Calculated properties

Ru (0001), bare, RuO4 adsorbed on a full inhibitor layer of butylphosphonic acid (bound by BuPO3H2 → PC4H10O3* + ½ H2; 5.7 per nm²), 1.57 nm² surface unit cell; r²SCAN+rVV10 (remark: not checked against measurements; the adsorbed precursor is ionized, so this holds only at about one per cell; the reference layer relaxed to a lower form); E_ads of the molecule (negative = bound) -1.14 eV
methylated amorphous SiO2 with 2.8 Si-CH3/nm² and 1.4 OH/nm² (model of SiOCH), tetrakis(dimethylamido)hafnium adsorbed on a full inhibitor layer of bis(dimethylamino)dimethylsilane (bound by SiMe2(NMe2)2 + H* → SiC4H12N* + C2H7N; 0.7 per nm²), 1.45 nm² surface unit cell; ωB97M-V//r²SCAN+rVV10 (remark: not checked against measurements; one patch of a glass that a learned potential made; the slab may have a lower form); E_ads of the molecule (negative = bound) -0.93 eV
a-Al2O3 slab with 7.2 surface OH per nm², bis(cyclopentadienyl)dihydridomolybdenum adsorbed on a full inhibitor layer of aniline (bound by aniline + OH* → C6H6N* + H2O; 4.5 per nm²), 1.11 nm² surface unit cell; rev-vdW-DF2//r²SCAN+rVV10 (remark: not checked against measurements; one patch of a glass that a learned potential made; the slab has a lower form); E_ads of the molecule (negative = bound) -0.44 eV
Cu (111), bare, (cyclopentadienyl)tris(dimethylamido)hafnium adsorbed on a full inhibitor layer of butyl(dimethylamino)dimethylsilane (bound by SiMe2(nBu)(NMe2) → SiC8H20N* + ½ H2; 1.3 per nm²), 1.48 nm² surface unit cell; optB88-vdW//r²SCAN+rVV10 (remark: not checked against measurements); E_ads of the molecule (negative = bound) -1.15 eV
AlN(0001), with NH2 on three in four of the top Al atoms and NH3 on the rest, butanethiol adsorbed, 1.00 nm² cell; HSE06-D3(BJ)//r²SCAN+rVV10 (remark: not checked against measurements; the polar slab has an unscreened field); E_ads of the molecule (negative = bound) -0.57 eV
a-TiO2 slab with 4.1 surface OH per nm², H2O adsorbed on a full inhibitor layer of 3-hexyne (bound by hexyne + H* → C6H11*; 2.7 per nm²), 1.46 nm² surface unit cell; HSE06-D3(BJ)//r²SCAN+rVV10 (remark: r2SCAN+rVV10 missed its lab check on layers' densities and losses; one patch of a glass that a learned potential made); E_ads of the molecule (negative = bound) -0.78 eV
W (110), bare, tetrakis(ethylmethylamido)hafnium adsorbed on a full inhibitor layer of trimethoxy(propyl)silane (bound by Si(nPr)(OMe)3 → SiC5H13O2* + CH2O* + ½ H2; 2.0 per nm²), 1.48 nm² surface unit cell; rev-vdW-DF2//r²SCAN+rVV10 (remark: not checked against measurements); E_ads of the molecule (negative = bound) -0.86 eV
β-Si3N4(0001) slab carrying 6.0 OH and 6.0 NH surface groups per nm², tricarbonyl(trimethylenemethane)ruthenium adsorbed on a full inhibitor layer of bis(dimethylamino)dimethylsilane (bound by SiMe2(NMe2)2 + H* → SiC4H12N* + C2H7N; 2.0 per nm²), 1.50 nm² surface unit cell; ωB97M-V//r²SCAN+rVV10 (remark: not checked against measurements; the slab has a lower form); E_ads of the molecule (negative = bound) -0.42 eV
bare TiN(100), bis(ethylcyclopentadienyl)ruthenium adsorbed on a full inhibitor layer of acetic acid (bound by AcOH → C2H3O2* + ½ H2; 5.6 per nm²), less one molecule per cell,, 1.78 nm² cell; r²SCAN+rVV10 (remark: not checked against measurements; its electronic state is in doubt); E_ads of the molecule (negative = bound) -1.34 eV
hydroxylated monoclinic ZrO2(-111) facet bearing 4.5 bridging OH groups per square nanometer, butanal adsorbed, 1.33 nm² surface unit cell; ωB97M-V//r²SCAN+rVV10 (remark: not checked against measurements; includes a rearrangement of the surface); E_ads of the molecule (negative = bound) -1.23 eV
amorphous HfO2 with 6.7 OH per nm², dimethylbis(methylcyclopentadienyl)hafnium adsorbed on a full inhibitor layer of bis(dimethylamino)dimethylsilane (bound by SiMe2(NMe2)2 + H* → SiC4H12N* + C2H7N; 1.7 per nm²), 1.19 nm² cell; rev-vdW-DF2//r²SCAN+rVV10 (remark: not checked against measurements; crowded by its periodic images; one patch of a glass that a learned potential made); E_ads of the molecule (negative = bound) -0.60 eV
Co (0001), bare, butylphosphonic acid adsorbed, 1.47 nm² surface unit cell; optB88-vdW//r²SCAN+rVV10 (remark: not checked against measurements); E_ads of the molecule (negative = bound) -1.36 eV
a-InGaZnO4 slab with 6.9 surface OH per nm², bis(ethylcyclopentadienyl)ruthenium adsorbed, 1.16 nm² surface unit cell; optB88-vdW//r²SCAN+rVV10 (remark: not checked against measurements; crowded by its periodic images; one patch of a glass that a learned potential made; the slab has a lower form); E_ads of the molecule (negative = bound) -1.41 eV
Mo (110), bare, 3-hexyne adsorbed, 1.12 nm² surface unit cell; RPBE//r²SCAN+rVV10 (remark: not checked against measurements); E_ads of the molecule (negative = bound) -2.60 eV
Si(100)-(2×1), with one H on each dimer atom, tetrakis(dimethylamido)molybdenum adsorbed, 1.18 nm² cell; optB88-vdW//r²SCAN+rVV10 (remark: not checked against measurements; an electron probably moves on adsorption); E_ads of the molecule (negative = bound) -0.93 eV
Pt (111), bare, MoCl5 adsorbed on a full inhibitor layer of acetylacetone (enol) (bound by Hacac → C5H7O2* + ½ H2; 2.4 per nm²), less one molecule per cell,, 1.67 nm² surface unit cell; optB88-vdW//r²SCAN+rVV10 (remark: not checked against measurements; its electronic state is in doubt); E_ads of the molecule (negative = bound) -2.37 eV
Rh (111), bare, HfCl4 adsorbed, 0.99 nm² surface unit cell; optB88-vdW//r²SCAN+rVV10 (remark: not checked against measurements; its electronic state is in doubt; r2SCAN+rVV10's magnetism here may be an artefact); E_ads of the molecule (negative = bound) -2.13 eV
native oxide of molybdenum, modeled as amorphous MoO3 with 4.1 OH per nm², RuO4 adsorbed, 1.46 nm² surface unit cell; optB88-vdW//r²SCAN+rVV10 (remark: not checked against measurements; one patch of a glass that a learned potential made); E_ads of the molecule (negative = bound) -0.54 eV
Ge(100)-(2×1), with one H on each dimer atom, SnCl4 adsorbed, 1.28 nm² cell; r²SCAN+rVV10 (remark: not checked against measurements); E_ads of the molecule (negative = bound) -0.45 eV